Calculated properties

As dangling bond backed by one each of Al, Ga and In, with an O atom added, near the interface of Al2O3 on As-terminated In0.5Ga0.5As(001), 0.8 Å inside In0.5Ga0.5As from interface 2, where its bottom As-terminated (001) surface meets Al2O3 by TASK (remark: one site in one model; a lower structure may be missing; the passivant also bonds to other atoms; the same calculation in HSE06 missed its lab check) -> +1/-1 CTL relative to the In0.5Ga0.5As VBM 0.22 eV